Mo substituting for Ta in Ta2Fe3Ni (space group R-3m) (1 in 8) was studied in DFT-PBEsol, where its a-axis lattice constant equals 4.685 Å, its lattice constant c equals 11.75 Å, its average of the 16 shortest interatomic distances from the doping site equals 2.787 Å and its volume change per atom equals -0.640 %.
Zr2Pt3Se10 (space group P-3m1) was studied in rVV10, where its near-Fermi-level density of states (DOS, window half-width ≈ 0.4 eV) equals 0.208 states/eV per atom.
A Sc-on-Nb substitution in layered NbLiO2 (1 out of 8) was studied in DFT (LDA) (remark: doubtful: it includes the strain energy of another functional's geometry), where its substitution energy equals -0.53 eV.
Ge substituting for In in In2HfSiO7 (space group Cm) (1 in 6) was studied in DFT-HSE06, where its theoretical largest E_g near the Fermi energy equals 4.188 eV and its theoretical highest occupied to lowest unoccupied eigenvalue gap equals 0.000 eV.
Within DFT-PBEsol, a Ta-on-U substitution in UNCl (space group #129) (1 out of 8) is found to have a substitution energy of 2.19 eV.
The (110) surface of Heusler ScPd2Al (space group Fm-3m) (6.7 Å film) was studied in DFT-HSE06, where its theoretical VBM–CBM gap equals 0.00 eV.
Within DFT-HSE06, Zr2Ti3VN8 (space group Cm) (remark: doubtful: the cell and its end members may not have kept one structure) is found to have an energy of mixing ΔE_mix (reference states: ZrTi2N4 and ZrV2N4, both in space group Cmcm) of -15.30 meV per atom.
Cu5Pd4 (space group #71) was studied in rev-vdW-DF2, where its near-Fermi-level density of states (DOS, window half-width ≈ 0.4 eV) equals 0.595 states/eV per atom.